PET-OMat-S (machine-learned potential) run on rutile SnO2, -3% isotropic strain within the (001) plane finished: strain energy E_s = 19.66 meV atom⁻¹, average of the two in-plane principal stresses (tension taken as positive) = -8.648 GPa
DFT (PBEsol) run on Cd2Y2KCsN4 in #121, biaxially strained by +1.6% in the (001) plane, cell otherwise fixed finished: strain energy E_s = 5.332 meV atom⁻¹, average of the two in-plane principal stresses (tension taken as positive) = 2.314 GPa